Calculations on Ti3ZrN4 [P-6m2, #187] with optB88-vdW yield a volume of 10 Å³ per atom.